[r2SCAN] O interstitial at the 61.9° Σ17 (1 -5 5)/(-7 -1 1) asymmetric GB of CaF2-type CoSi2, site no. 41 of 77 in order of increasing energy from a machine-learning potential, 0.99 solutes per nm² (remark: not checked against measurements; may depend on the cell's size): segregation energy from its most stable site in bulk CoSi2 (negative if bound) = 0.22 eV